With r²SCAN+U, we obtain for K2MoF6 [P-3m1] an effective mass of holes in the a–b plane of 8.6 m0 and a hole effective mass along [001] of 14 m0.